Calculated properties

| crystal | space group | system | theory | result | expt. |
|---|---|---|---|---|---|
| orthorhombic TaMo | Cmmm | point defect Mn_Mo, x_Mn = 12.5% | DFT-PBE | unit-cell edge length a 3.220 Å; length of lattice vector b 4.639 Å; lattice parameter c 4.441 Å; average distance from the dopant site to its 8 nearest neighbors 2.762 Å; lattice volume change on a per-atom basis -1.608 % | - |
| baddeleyite-type HfO₂ | - | (010) surface plane, thickness t = 10.3 Å | HSE06@PBE | calculated band gap 3.3 eV | bulk HfO2 (monoclinic, P21/c): band gap = 5.8 eV |
| In3PAsSb | Cm | (010) surface, 8.7 Å film | DFT (r2SCAN) | mean nearest-neighbour distance 2.602 Å; geometric slab thickness excluding atomic radii 7.500 Å; shortest nearest-neighbor distance 2.522 Å | - |
| rhombohedral NiO | R3̄m | - | DFT-PBE | maximum spin magnetic moment on a single atom 1.350 μB | ordered moment = 2 μB (rhombohedral, for Ni, neutron diffraction) |